TiPdAuIn (F-43m) | AM05 | volume 17 Å³/atom